Simulation summary

When Rb$_{3}$Ca$_{2}$Br$_{3}$Cl$_{4}$ [No. 71] is calculated with r²SCAN+rVV10, the electron effective mass along [010] is 0.42 mₑ, the effective electron mass in the a direction is 0.43 mₑ and the effective electron mass in the c direction is 0.45 mₑ.

When Ho2S3 [P21/m] is calculated with r2SCAN meta-GGA, the electron effective mass along [010] is 0.34 mₑ, the electron mass in a direction 4° away from the perpendicular to the b–c plane is 0.83 mₑ and the electron effective mass at 4° from the c axis is 2.5 mₑ.

We ran r2SCAN meta-GGA on α-BaCaAlF$_{7}$ and found that its electron effective mass at 5° from the c axis is 0.58 mₑ and its effective mass of electrons in the plane perpendicular to that direction is 0.53 mₑ.

We ran r²SCAN+U on InCrVF6 [P312] and found that its electron mass m* in the basal (ab) plane is 3.4 mₑ and its effective electron mass in the c direction is 2.2 mₑ.

We ran r2SCAN meta-GGA on monoclinic Lu$_{2}$O$_{3}$ and found that its electron effective mass at 22° from the c axis is 0.83 mₑ, its electron effective mass along [010] is 0.85 mₑ and its electron effective mass along a direction 2° from [101] is 1.6 mₑ.

We ran r²SCAN+rVV10 on C6H6NO6P [P21] and found that its electron effective mass along [010] is 1.6 mₑ and its effective electron mass in the a direction is 2.7 mₑ.

When PbCrPaO$_{6}$ [No. 149] is calculated with r2SCAN meta-GGA, the electron mass m* in the basal (ab) plane is 2.0 mₑ and the effective electron mass in the c direction is 0.87 mₑ.

When SrTiV$_{2}$O$_{8}$ [No. 15] is calculated with r2SCAN meta-GGA, the electron effective mass along [010] is 0.79 mₑ, the electron effective mass at 2° from the c axis is 1.2 mₑ and the electron mass in a direction 2° away from the perpendicular to the b–c plane is 8.5 mₑ.

When BaCaCdAs$_{2}$ [No. 36] is calculated with r²SCAN+rVV10, the effective electron mass in the a direction is 0.16 mₑ, the effective electron mass in the c direction is 0.82 mₑ and the electron effective mass along [010] is 1.1 mₑ.

When CuHgSI [Pna21] is calculated with r²SCAN+rVV10, the effective electron mass in the c direction is 0.20 mₑ, the electron effective mass along [010] is 0.27 mₑ and the effective electron mass in the a direction is 0.32 mₑ.

When LiCaBO$_{3}$ [No. 61] is calculated with r2SCAN meta-GGA, the effective electron mass in the c direction is 0.50 mₑ, the effective electron mass in the a direction is 0.53 mₑ and the electron effective mass along [010] is 0.68 mₑ.

We ran r2SCAN meta-GGA on Ba$_{3}$In(BO$_{3}$)$_{3}$ [No. 148] and found that its electron mass m* in the basal (ab) plane is 0.75 mₑ and its effective electron mass in the c direction is 0.56 mₑ.

When ZnNiSnO$_{4}$ [No. 74] is calculated with r²SCAN+U, the effective electron mass in the c direction is 0.27 mₑ, the effective electron mass in the a direction is 0.28 mₑ and the electron effective mass along [010] is 0.28 mₑ.

We ran r²SCAN+rVV10 on Ce2H2BrCl3 [P3m1] and found that its electron mass m* in the basal (ab) plane is 20 mₑ.

When K$_{2}$Sr(SeO$_{4}$)$_{2}$ [No. 166] is calculated with r2SCAN meta-GGA, the electron mass m* in the basal (ab) plane is 0.51 mₑ and the effective electron mass in the c direction is 0.68 mₑ.

We ran r²SCAN+rVV10 on MoO$_{2}$(HPO$_{4}$)·H$_{2}$O [No. 11] and found that its electron effective mass along [010] is 1.2 mₑ, its electron effective mass along a direction 8° from [101] is 9.1 mₑ and its electron effective mass along a direction 5° from [10$\bar{1}$] is 21 mₑ.

We ran r²SCAN+rVV10 on (H$_{3}$O)NO$_{3}$·2H$_{2}$O [No. 19] and found that its electron effective mass along [010] is 2.9 mₑ and its effective electron mass in the a direction is 13 mₑ.

When LiSrScCl$_{6}$ [No. 163] is calculated with r²SCAN+rVV10, the electron mass m* in the basal (ab) plane is 13 mₑ and the effective electron mass in the c direction is 27 mₑ.

We ran r²SCAN+rVV10 on C$_{6}$H$_{4}$CdN$_{4}$S$_{2}$ [No. 11] and found that its electron effective mass along a direction 11° from [10$\bar{1}$] is 2.8 mₑ, its electron mass in a direction 22° away from the perpendicular to the b–c plane is 7.2 mₑ and its electron effective mass along [010] is 12 mₑ.

When Cr(BF4)Cl [C2/m] is calculated with r²SCAN+U+rVV10, the electron mass in a direction 8° away from the perpendicular to the b–c plane is 11 mₑ and the electron effective mass at 8° from the c axis is 18 mₑ.

We ran r2SCAN meta-GGA on Cs$_{2}$OsH$_{7}$ [No. 15] and found that its electron effective mass in a direction tilted 13 degrees from the a axis is 9.0 mₑ, its electron effective mass in a direction tilted 13 degrees from the perpendicular to the ab plane is 21 mₑ and its electron effective mass along [010] is 44 mₑ.

When Cs$_{2}$S$_{5}$ [No. 19] is calculated with r²SCAN+rVV10, the effective electron mass in the c direction is 1.2 mₑ, the effective electron mass in the a direction is 2.1 mₑ and the electron effective mass along [010] is 2.8 mₑ.

When Ca$_{4}$HgBr$_{8}$ [No. 12] is calculated with r²SCAN+rVV10, the electron effective mass along [010] is 0.50 mₑ, the electron effective mass at 4° from the c axis is 2.4 mₑ and the electron mass in a direction 4° away from the perpendicular to the b–c plane is 3.5 mₑ.

When Ca$_{2}$MnN$_{2}$ [No. 12] is calculated with r2SCAN meta-GGA, the electron effective mass along [010] is 0.29 mₑ, the electron effective mass in a direction tilted 2 degrees from the a axis is 1.6 mₑ and the electron effective mass in a direction tilted 2 degrees from the perpendicular to the ab plane is 7.8 mₑ.

We ran r²SCAN+rVV10 on AgIn$_{2}$AsTe$_{2}$ [No. 119] and found that its electron mass m* in the basal (ab) plane is 0.029 mₑ and its effective electron mass in the c direction is 0.053 mₑ.

When ZnCrP$_{2}$O$_{7}$ [No. 2] is calculated with r²SCAN+U, the electron mass in a direction 3° away from the perpendicular to the b–c plane is 0.50 mₑ, the m$_{e}$* at 20° from b is 0.51 mₑ and the electron effective mass along a direction 11° from [01$\bar{1}$] is 0.62 mₑ.

When RbCuI$_{2}$Br$_{6}$ [No. 2] is calculated with r²SCAN+rVV10, the electron effective mass along a direction 2° from [10$\bar{1}$] is 0.57 mₑ, the m$_{e}$* at 15° from b is 1.9 mₑ and the electron effective mass along a direction 25° from [111] is 14 mₑ.

When Cs$_{3}$AuCl$_{2}$ [No. 71] is calculated with r²SCAN+rVV10, the effective electron mass in the a direction is 0.53 mₑ and the electron effective mass along [010] is 1.2 mₑ.

When K$_{2}$PdBr$_{4}$ [No. 123] is calculated with r²SCAN+rVV10, the electron mass m* in the basal (ab) plane is 0.55 mₑ and the effective electron mass in the c direction is 6.0 mₑ.

When SbO$_{2}$ [No. 33] is calculated with r2SCAN meta-GGA, the effective electron mass in the a direction is 0.52 mₑ, the electron effective mass along [010] is 0.76 mₑ and the effective electron mass in the c direction is 2.3 mₑ.

We ran r2SCAN meta-GGA on ZrV2Se4 [Cm] and found that its electron effective mass along [010] is 0.56 mₑ, its electron effective mass in a direction tilted 29 degrees from the perpendicular to the ab plane is 1.3 mₑ and its electron effective mass along a direction 10° from [10$\bar{1}$] is 11 mₑ.

We ran r²SCAN+rVV10 on Tl$_{2}$SrSiO$_{4}$ [No. 31] and found that its effective electron mass in the a direction is 0.24 mₑ, its effective electron mass in the c direction is 1.1 mₑ and its electron effective mass along [010] is 1.1 mₑ.